{"compound": "BeZn4S5", "space_group": "R3m", "system": "(11-20) surface, 5.6 Å film", "method": "PBEsol", "E_surf [J/m2]": 0.55}
{"compound": "Sr4Zn", "space_group": "I4/m", "method": "r2SCAN", "mean atomic volume [Å³/atom]": 44.6}
{"compound": "V5Al2(100) surface", "space_group": "C2/m, No. 12", "system": "slab thickness = 9.1 Å", "method": "PET-OMat-S (machine-learned potential)", "E_surf [J/m2]": 2.35}
{"compound": "TiAuAl", "space_group": "P-6m2", "system": "(11-20) surface, 10.9 Å film", "method": "PBEsol", "electronic density of states near the Fermi level (within about 0.2 eV) [states/eV per atom]": 1.065}
{"compound": "La2ZnVO6(11-20) surface", "space_group": "R-3, No. 148", "system": "slab thickness = 8.4 Å", "method": "r2SCAN", "conduction band minimum below the vacuum level [eV]": 3.46}
{"compound": "Lu8C3N", "space_group": "R-3m, No. 166", "method": "PET-MAD-S 1.6 (machine-learned potential)", "G_VRH [GPa]": 39.28, "polycrystalline Young's modulus (Hill) [GPa]": 96.76, "elastic stiffness constant C11 [GPa]": 153.3, "elastic stiffness constant C12 [GPa]": 45.39, "elastic stiffness constant C13 [GPa]": 19.47, "elastic stiffness constant C33 [GPa]": 91.14}
{"compound": "Au4AgIn", "space_group": "P2/m, No. 10", "method": "HSE06", "electronic density of states near the Fermi level (within about 0.4 eV) [states/eV per atom]": 0.245}
{"compound": "wurtz-kesterite Ag2FeSiS4", "system": "point defect In_Si, on 1 of 4 sublattice sites", "method": "LDA", "remark": "doubtful: it includes the strain energy of another functional's geometry", "substitution energy [eV]": 0.54}